Computed values

Compound & Symmetry & System & Functional & E$_{ads}$ of CO (HSE06+D4) [eV] \\
\hline
BaLa2ZnS5 & I4/mcm & (112) surface & the study of adsorption in HSE06+D4 (starting from r2SCAN's structures) & -0.48 \\
AgIn$_{2}$AsS$_{2}$ (100) surface & I$\bar{4}$m2 & slab: large & the study of adsorption in HSE06+D4 (starting from r2SCAN+rVV10's structures) & -0.46 \\